We ran optB88-vdW//rev-vdW-DF2 on the reaction Ru(cyclo[C(C(CH3)2)CHCHC(CH3)CHCH])(chd)* → Ru(chd)* + cyclo[C(C(CH3)2)CHCHC(CH3)CHCH]* on Ru(10-11) (chd: 1,3-cyclohexadiene) (remark: the same calculation in rev-vdW-DF2 missed its lab check; close to its periodic image, so may depend on the cell's size) and found that its E_a from the adsorbed reactant is 0.43 eV.

We ran optB88-vdW//rev-vdW-DF2 on the surface reaction Ni(CH₃NC(CH₃)NCH₂)_ads → Ni_ads + CH₃NC(CH₃)NCH₂_ads on Ni/Si-terminated NiSi(111) (remark: the same calculation in rev-vdW-DF2 missed its lab check; the saddle has no imaginary mode on a rigid slab) and found that its E_a from the adsorbed reactant is 0.88 eV.

We ran rev-vdW-DF2 on Mo(321): cyclo[CCCHCHCHCH]* → cyclo[CCCCHCHCH]* + H* (remark: this method missed its lab check) and found that its E_a from the adsorbed reactant is 0.86 eV.

When NH₂* → NH* + H* on Ir(111) at a NH precoverage of 7.8 nm⁻² (cell cross-section 1.03 nm^2) is calculated with RPBE//rev-vdW-DF2 (remark: the barrier may be far too high, as the path may not begin at the reactant's lowest pose; the layer rearranges into a higher form than its reference, and a lower one may exist; the barrier may be too low, as DFT didn't follow the whole path), the E_a from the adsorbed reactant is 1.81 eV, the reverse barrier referenced to the products adsorbed separately is 1.08 eV and the change in transition-state energy from the clean surface, with both energies relative to the gas is 1.38 eV.